Computed values

CoIn8(PF6)7F6 [P-1], (121) surface
functional: DFT-r2SCAN
remark: perhaps lowered by a distortion
surface energy: 0.1 J/m²

RhPtBe2 [Fm-3m], (331) surface
functional: DFT-r2SCAN
surface energy: 2.8 J/m²

Ni7Ge4 [Imm2], (141) surface, NM calculation
functional: DFT-r2SCAN
surface energy: 1.6 J/m²

CaAs [P-62m], (11-20) surface
functional: r²SCAN+rVV10
surface energy: 0.9 J/m²

Ni2InGe [P21/m], (101) surface, NM calculation
functional: DFT-r2SCAN
surface energy: 1.2 J/m²

ZnMnSnO4 [P4122], (112) surface
functional: r²SCAN+U
surface energy: 1.1 J/m²

Mg13Ag3 [P-6m2], (001) surface
functional: DFT-r2SCAN
surface energy: 0.8 J/m²

Ti3MoRe2 [Cmmm], (021) surface
functional: DFT-r2SCAN
surface energy: 2.6 J/m²

Ti6Co7Ga16 [I4/mmm], (100) surface
functional: DFT-r2SCAN
surface energy: 1.5 J/m²

TaMn3Pt12 [P4/mmm], (112) surface
functional: DFT-r2SCAN
surface energy: 2.1 J/m²

CsMgCl3 [P63/mmc], (10-10) surface
functional: r²SCAN+rVV10
surface energy: 0.2 J/m²

Th2Zn2In [Cmmm], (130) surface
functional: DFT-r2SCAN
surface energy: 1.3 J/m²